Computed values

r2SCAN+rVV10 predicts that a single aluminum impurity atom in Ti3Te4 (No. 12) (remark: it replaces Ti) has a solution enthalpy at the solid solubility limit of 0.56 eV and a ΔV of 1.5 Å³ per solute atom.

r2SCAN+rVV10 predicts that a random alloy of Pt0.762Ir0.238S2 (P-3m1) has a mixing enthalpy of -3.2 meV/atom, a symmetric Margules parameter W of -0.053 eV per shared site, a net spin moment ms of 0.00 μB per atom, a crystallographic density Dx of 8.11 g/cm^3 and a volume expansion relative to Vegard's rule of -3.6 %.

r²SCAN gives V_P^× in AsPO5 (No. 19) (P-rich limit) a defect formation enthalpy ΔHf of 12.68 eV.

r²SCAN gives In2Sn3S7 (101) (No. 11) (terminated by Sn over S) an average surface formation energy of 0.19 J m⁻² and an average isotropic surface stress (positive = tensile) of 0.3 N/m.

r2SCAN+rVV10 with HSE06 band edges predicts that Ni_Ge in K2GeAs2 (No. 72) (at the chemical potential limit most favorable to the defect) has a formation energy at the VBM for charge state +2 of 1.82 eV, a formation energy at the VBM for charge state +1 of 1.16 eV, a formation energy at the VBM for charge state 0 of 1.21 eV, a formation energy at the VBM for charge state -1 of 2.18 eV and a formation energy at the VBM for charge state -2 of 3.64 eV.

r²SCAN predicts that the (21-1) face of Sc2O2(SeO3) (No. 14) (terminated by OSe (out of Sc2OSe) over O, half a layer of O, half a layer of O, O, 2 O, O, 2 Sc (out of Sc2OSe) and Sc2OSe) has a surface energy σ of 0.78 J m⁻².

r2SCAN with HSE06 band edges gives V_O in NaY(PO4)F (No. 12) (4i site at (0.24, 0, 0.99), under the growth conditions most favorable for the defect) a formation energy at the VBM for charge state +2 of -5.33 eV, a formation energy at the VBM for charge state +1 of -1.83 eV, a formation energy at the VBM for charge state 0 of 1.09 eV, a formation energy at the VBM for charge state -1 of 8.17 eV and a formation energy at the VBM for charge state -2 of 14.57 eV.

r²SCAN gives the (010) surface of SrTa2O6 (Pnma) (ending in half a plane of SrO2 over O, from the bulk band edges) an EA of 2.71 eV.

r²SCAN gives Al4SnO7 (110) (No. 31) (terminated by O over Sn) a depth of empty surface states below the conduction band minimum of 0.32 eV and a mean in-plane tensile surface stress of -0.3 N/m.

r2SCAN+rVV10 with HSE06 band edges predicts that Se_i in SiAs4Se8 (No. 216) (at the chemical potential limit most favorable to the defect) has an energy of defect formation with the Fermi level at the gap centre of 1.67 eV.

r2SCAN with HSE06 band edges predicts that Li_Ca in Ca3AsN (No. 62) (Wyckoff position 8d at (0.22, 0.02, 0.72), chemical potential limit that minimizes the defect formation energy) has an energy of defect formation with the Fermi level at the gap centre of 0.40 eV.

r2SCAN with HSE06 band edges gives V_La in La5O2NS4 (No. 12) (4i site at (0.27, 0, 0.21), under the growth conditions most favorable for the defect) (remark: further charges may be stable) an energy of defect formation with the Fermi level at the gap centre of 3.94 eV.